Compound, Space group, Functional, Remark, Result
Al₅NiCoTa, Pmm2, EAM (force field), doubtful: it relaxed to a cell whose proportions differ from the given one's by over 8%, V/N 15 Å³ per atom
ordered TlBr₀.₈I₀.₂, C2/m, r2SCAN, -, V/N 38 Å³ per atom
Mn, Pm-3n, PBEsol, -, N(E) within ~0.2 eV of EF 1.688 states/eV per atom
C₅H₉I₄Hg₂NO₂, P1, r2SCAN+D3(BJ), -, E_f -0.5 eV/atom